Compound; System; Method; Remark; Result
S at the coincidence-site interface formed by Cu(111) and 3C-SiC(-1-1-1) with C termination; 1 solute per 0.72 nm², 13:9 surface unit cell match, twist angle 13.9°, SiC strain -1.4% and -1.4%; r2SCAN; "not checked against measurements; an idealized interface, with no sites tried inside the SiC; includes a transfer of charge that parted faces wouldn't have"; free-surface segregation energy of a solute from a substitutional site in bulk Cu to the SiC fracture surface (negative if bound) -1.54 eV
formation of [In(C4H4NO2)(H2O)5]²⁺ from [In(H2O)6]³⁺ and C4H4NO2⁻ in aqueous solution with release of H2O; ligand, in any protonation state: succinimidate; PBE0-D3(BJ)/SMD//B3LYP-D4 with no outer waters; "the same calculation in ωB97M-V/SMD missed its lab check; the method's mean absolute error on like measurements is 8.8 log units"; lg K for complex formation at 25 °C 17.0
Si0.5Ge0.5(100)-(2×1), with one H on each dimer atom; tetrakis(dimethylamido)hafnium adsorbed, 1.22 nm² cell; transition-state theory on rev-vdW-DF2//r²SCAN+rVV10; "not checked against measurements; one random arrangement of the alloy"; log10 of the molecular desorption rate constant in s⁻¹ at 150 °C 12.6
a-InGaZnO (In:Ga:Zn = 1:2:1); "Zn atom (bonded to 5 O; 3.61 Å from the defect) at interstitial H (charge +1; as a hydroxyl; nearest metals Zn at 2.4 Å, Zn at 2.5 Å, Zn at 2.7 Å, Ga at 3.1 Å and Ga at 3.1 Å)"; r2SCAN; "not checked against measurements; a learned potential made the glass; without the cell's charged background, about 0.2 eV higher per unit of positive charge; with the core hole its sign may differ"; "initial-state zinc 1s core-electron binding energy minus its mean value in the film without defects -0.13 eV; initial-state zinc 1s core-electron binding energy minus that of the same atom without the defect 0.23 eV"